First-principles data

We ran PBEsol on Sr2LaNbO6 (P4/mmm) and found that its volume is 15.8 A^3/atom.